Simulation summary

## AlB2-type BaGa<sub>2</sub>, (10-11) surface
r2SCAN results
surface energy: 0.66 J/m2

## NdNiRu (Imma), (001) surface
r2SCAN results
surface energy: 1.60 J/m2

## Tb<sub>6</sub>Ni<sub>2</sub>Ga (Immm), (011) surface, without spin polarization
r2SCAN results
surface energy: 1.14 J/m2

## α-arsenic monosulfide, (041) surface
r2SCAN+rVV10 results
surface energy: 0.17 J/m2

## magnesium tin nitride (MgSnN<sub>2</sub>) (Pna2<sub>1</sub>), (210) surface
r2SCAN results
remark: may be polar
surface energy: 1.88 J/m2

## Cu<sub>2</sub>Te<sub>2</sub>Se (P-1), (011) surface
r2SCAN results
surface energy: 0.20 J/m2

## Cr5Si3 (I4/mcm), (101) surface
r2SCAN results
surface energy: 1.86 J/m2

## AlCl3 (Cmcm), (021) surface
r2SCAN results
surface energy: 0.05 J/m2